First-principles data

HSE06 hybrid DFT predicts that Mg1 Ti1 Zr2 [P4/mmm, #123] has a bulk modulus of 76 GPa.